HSE06@PBE predicts that NaCl-type magnesium selenide has a calculated energy band gap of 2.7 eV. When MgSe (zinc blende, F-43m) is measured, the band gap is 4.05 eV (300 K).
LDA gives TaWSe2S2 (P3m1, no. 156) (superlattice with 4/4 periodicity) (remark: doubtful) an electronic density of states near the Fermi level (within about 0.4 eV) of 0.371 states/eV per atom.
HSE06 predicts that a two-dimensional (2D) nanosheet of tin(IV) sulfide (SnS2) (bilayer, 180° twist, S on top of S) has an EA of 5.0 eV.
PBE+D3 gives a sheet of SnZnSe2 (two layers, turned 180°, Se over Se) (remark: doubtful) an ionization potential (IP) of 6.2 eV.
PBE predicts that GaAlN2 (I-42d, no. 122) has an atomic volume of 11 Å3/atom.
PBE+D3(BJ) gives a two-dimensional (2D) nanosheet of WSTe (bilayer, 180° twist, S on top of W) (remark: doubtful) an EA of 3.0 eV.
PBE predicts that Zr2TaTiSi4 (Pm, no. 6) (superlattice with 1/1 periodicity) has an electronic density of states near the Fermi level (within about 0.4 eV) of 0.411 states/eV per atom.
LAK gives Sc2In (P63/mmc, no. 194) a calculated energy band gap of 0.0 eV.